Computed values

compound	symmetry	case	theory	remark	E_surf [J m-2]	measured
tetragonal HfSnSe4 (001) surface	#88	film 13.7 angstroms in thickness	LDA	doubtful: it includes the strain energy of another functional's geometry	0.6	-
Hf4ZrN5	Immm	(010) surface, 4.5 Å film	r2SCAN	-	1.7	-
orthorhombic TiNbSi2 (100) surface	#71	film 3.6 angstroms in thickness	PET-OMat-S (machine-learned potential)	-	1.9	-
HfZrO4	P21	(001) surface, 15.8 Å film	MACE-MPA-0 (machine-learned potential)	-	2.0	-
monoclinic Co3Al4 (010) surface	#8	film 5.4 angstroms in thickness	PET-OMat-S (machine-learned potential)	-	2.0	-
Al2SeS	Pmn21	(100) surface, 5.6 Å film	PBE	-	0.6	-
rhombohedral Ag (0001) surface	#166	film 4.7 angstroms in thickness	PET-OMat-S (machine-learned potential)	-	0.7	Ag (Fm-3m): mean surface energy = 1.14 J/m² (crystal-vapour)
CdZn4S4Se	R3m	(11-20) surface, 5.9 Å film	PET-OMAD-S (machine-learned potential)	-	0.4	-